{"formula": "B3 AlP", "case": "+3% biaxial strain in the (111) plane, other dimensions held", "xc": "r²SCAN", "mean distance to the nearest neighbour [Å]": 2.396, "shortest distance from Al to its first shell of neighbours [Å]": 2.396, "longest distance from Al to its first shell of neighbours [Å]": 2.428}
{"formula": "tetragonal HfMn3P2", "sg": "I4mm", "case": "on the lattice of HfTi3P2", "xc": "r²SCAN", "mean distance to the nearest neighbour [Å]": 2.569, "mean distance from the Mn site to its first shell of neighbours [Å]": 2.581}
{"formula": "tetragonal SrCuAsF", "sg": "P4/nmm", "case": "+3.38% shear strain between [100] and [001]", "xc": "r²SCAN", "mean distance to the nearest neighbour [Å]": 2.441, "shortest distance from As to its first shell of neighbours [Å]": 2.421, "longest distance from As to its first shell of neighbours [Å]": 2.435}
{"formula": "chalcopyrite ZnSiP2", "sg": "I-42d", "case": "+1.6% uniaxial strain along [100], other dimensions held", "xc": "r²SCAN", "mean distance to the nearest neighbour [Å]": 2.291, "shortest distance from Zn to its first shell of neighbours [Å]": 2.376, "longest distance from Zn to its first shell of neighbours [Å]": 2.378}
{"formula": "ZrNbSiC", "sg": "P63mc", "case": "on the lattice of ZrNbAlC", "xc": "r²SCAN", "mean distance to the nearest neighbour [Å]": 2.403, "mean distance from the Si site to its 12 nearest neighbours [Å]": 3.054}
{"formula": "tetragonal HfZn", "sg": "P4/mmm", "case": "on the lattice of TiZn", "xc": "r²SCAN", "mean distance to the nearest neighbour [Å]": 2.747, "mean distance from the Hf site to its 12 nearest neighbours [Å]": 2.784}
{"formula": "Au6In", "sg": "P4/mmm", "case": "on the lattice of Au6Ag", "xc": "r²SCAN", "mean distance to the nearest neighbour [Å]": 2.795, "mean distance from the In site to its 12 nearest neighbours [Å]": 2.915}
{"formula": "monoclinic SnCdS2", "sg": "Pm", "case": "on the lattice of SnGeS2", "xc": "r²SCAN+rVV10", "mean distance to the nearest neighbour [Å]": 2.543, "mean distance from the Cd site to its 3 nearest neighbours [Å]": 2.628}